Compound  Symmetry  Method  Remark  Result
OsLuTm4Te4  No. 2  r2SCAN+rVV10  4f moments left out  maximum on-site magnetic moment 0.05 Bohr magnetons; absolute spin polarisation at the Fermi level 20 %
CrRu3Si4  P21  r²SCAN  -  total magnetic moment per atom 0.0 μ_B/atom